Computed values

Within HSE06, substitutional yttrium on the strontium site ($\mathrm{Y_{Sr}}$) in SrLa$_{2}$Ag in P4mm (1 out of 8) is found to have a D(E) averaged from about 0.4 eV below to about 0.4 eV above E$_{F}$ of 1.029 states/eV per atom.
A neutral tin-on-silicon antisite defect ($\mathrm{Sn_{Si}}$) (site 5 of 5) in SnSi$_{11}$ in C222 (24-atom simulation cell, Sn-rich chemical potentials) was studied in PBEsol, where its formation energy E$_{f}$ equals 0.70 eV.
Within sX-LDA, neutral oxygen at an interstitial site ($\mathrm{O_{i}}$) in ordered Hf$_{0.75}$Ti$_{0.25}$Se$_{2}$ in R$\bar{3}$m (cell size N$_{atoms}$ = 24) is found to have a calculated maximum gap around the Fermi energy of 0.509 eV and a calculated occupied-unoccupied gap of 0.509 eV.
A neutral Zr-on-Zn antisite (next to 4 Al, 4 Zn and 4 Zr) in Zr2Zn3Al3 in Pmmm (32-atom cell, from the pure elements) was studied in r2SCAN+SOC, where its formation energy E$_{f}$ equals 1.42 eV.
Within r2SCAN, the (101) surface of Sc5Pt4Sn in P4/mmm (12.8 Å film) (remark: doubtful) is found to have a D(E) averaged from about 0.2 eV below to about 0.2 eV above E$_{F}$ of 0.629 states/eV per atom.
Substitutional rhodium on the aluminum site ($\mathrm{Rh_{Al}}$) in delafossite CuAlO$_{2}$ in R$\bar{3}$m (1 out of 7) was studied in PBEsol, where its substitutional energy equals 5.78 eV.
Within HSE06, ordered Sc$_{0.25}$Ga$_{0.5}$Al$_{0.25}$N in P$\bar{4}$m2 is found to have a calculated maximum gap around the Fermi energy of 3.495 eV and a calculated occupied-unoccupied gap of 3.495 eV.
Substitutional hafnium on the niobium site ($\mathrm{Hf_{Nb}}$) in Sc$_{2}$NbSi$_{2}$ in P4/mbm (1 out of 6) was studied in PBEsol, where its D(E) averaged from about 0.4 eV below to about 0.4 eV above E$_{F}$ equals 0.800 states/eV per atom.
The (001) surface of Sn4S5 in I4/m (11.1 Å film) was studied in LDA, where its WF equals 4.82 eV.
FePt$_{5}$(110) in P4/mmm (5.8 Å thick film) was studied in r2SCAN, where its D(E) averaged from about 0.2 eV below to about 0.2 eV above E$_{F}$ equals 1.146 states/eV per atom, its spin polarisation of the electronic states near the Fermi level equals -10.02 % and its highest spin moment of any atom equals 3.559 Bohr magnetons.
A neutral Ir vacancy (12-fold site) in Sc2Ir5P2 in P4/mmm (36-atom cell, from the pure elements) was studied in r2SCAN, where its formation energy E$_{f}$ equals 2.07 eV.
Within HSE06+D3(BJ), ZrTa$_{2}$MoS$_{8}$ in Pmm2 is found to have a total magnetic moment per atom of 0.06 μB/atom.
Within HSE06, ordered In$_{0.5}$Al$_{0.5}$P$_{0.25}$Sb$_{0.75}$ in Cmm2 is found to have an incompressibility of 56 GPa.
Within r2SCAN, a neutral oxygen self-interstitial ($\mathrm{O_{i}}$) in gillardite (H$_{6}$Cu$_{3}$NiO$_{6}$Cl$_{2}$) (cell size N$_{atoms}$ = 36) is found to have a total spin magnetic moment of the cell of 10 Bohr magnetons and a highest spin moment of any atom of 1.704 Bohr magnetons.
Within TASK, AlB$_{5}$N$_{6}$(100) in C2 (4.0 Å thick film) is found to have a valence band maximum below the vacuum level of 6.61 eV.
A neutral Br-on-Sb antisite in Ca3SbBr3 in Pm-3m (28-atom cell) was studied in PBEsol+D3(BJ)-ATM, where its total spin magnetic moment of the cell equals 0.001 Bohr magnetons and its highest spin moment of any atom equals 0.000 Bohr magnetons.